| crystal | symmetry | method | result |
|---|---|---|---|
| perovskite YCrO₃ | - | DFT (r2SCAN) | elongation of the equilibrium shape 1.01; flatness of the equilibrium shape 1.04; mean surface energy of the equilibrium shape 1.74 J/m²; formation energy of a 5 nm particle -3.056 eV per atom |
| trigonal V₂C | P3̄m1 | DFT (r2SCAN) | elongation of the equilibrium shape 1; flatness of the equilibrium shape 1.044; share of the equilibrium shape on its main form of face 63 %; mean surface energy of the equilibrium shape 2.82 J/m²; formation energy of a 5 nm particle -0.307 eV per atom; sphericity of the equilibrium shape 0.90 |
| hexagonal Sr₂Mg₁₂Ag₇ | P6̄ | r²SCAN+rVV10 | elongation of the equilibrium shape 1.04; flatness of the equilibrium shape 1; share of the equilibrium shape on its main form of face 49 %; mean surface energy of the equilibrium shape 0.873 J/m²; formation energy of a 5 nm particle 0.011 eV per atom; sphericity of the equilibrium shape 0.96 |
| hexagonal EuYIn | P6₃/mmc | DFT (r2SCAN) | elongation of the equilibrium shape 1; flatness of the equilibrium shape 1.12; share of the equilibrium shape on its main form of face 32 %; mean surface energy of the equilibrium shape 0.898 J/m²; formation energy of a 5 nm particle -0.273 eV per atom; sphericity of the equilibrium shape 0.97 |
| orthorhombic La₃BiTe₂ | Cmmm | r²SCAN+rVV10 | elongation of the equilibrium shape 1.02; flatness of the equilibrium shape 1.03; mean surface energy of the equilibrium shape 0.614 J/m²; formation energy of a 5 nm particle -1.483 eV per atom; sphericity of the equilibrium shape 0.81 |
| orthorhombic Y₃Tl₅ | Cmcm | DFT (r2SCAN) | elongation of the equilibrium shape 1.01; flatness of the equilibrium shape 1.121; share of the equilibrium shape on its main form of face 39 %; mean surface energy of the equilibrium shape 0.79 J/m²; formation energy of a 5 nm particle -0.251 eV per atom; sphericity of the equilibrium shape 0.95 |